At the PBE+D3(BJ) level, stishovite (silica) (remark: doubtful: it includes the strain energy of another functional's geometry) shows an energy relative to the P6422 structure of -70.32 meV/atom.
At the PW91 level, CO₂ (carbon dioxide) [No. 180] shows an energy relative to the P6422 structure of 0.00 meV/atom.
At the PET-OMat-S (machine-learned potential) level, WSi₂ (tungsten disilicide) [No. 191] shows an energy relative to the P6422 structure of 657.6 meV/atom.